Calculated properties

| compound | space group | system | functional | result |
|---|---|---|---|---|
| Zr$_4$Co$_2$NiZn | R-3m | - | DFT (PBEsol) | density of states within about 0.2 eV of the Fermi level 0.988 states/eV per atom; shear modulus (Hill average) 23.34 GPa; Young's modulus (Hill average) 66.50 GPa; elastic constant C11 188.8 GPa; elastic constant C12 135.3 GPa; elastic constant C13 127.8 GPa |
| PtCu3Al6 | P3m1 | - | vdW-DF-C09 | density of states within about 0.2 eV of the Fermi level 0.283 states/eV per atom |
| Zr2V2B3 | C2/m | +2% biaxial strain in the (010) plane | r2SCAN meta-GGA | density of states within about 0.2 eV of the Fermi level 0.635 states/eV per atom; energy relative to the unstrained cell 8.825 meV/atom; mean in-plane stress, positive in tension 5.013 GPa |
| Sr$_4$Zn | I4/mmm | (100) biaxial strain, ε = -1.2% | DFT-LDA | density of states within about 0.2 eV of the Fermi level 0.815 states/eV per atom; energy relative to the unstrained cell 2.062 meV/atom; mean in-plane stress, positive in tension -0.696 GPa |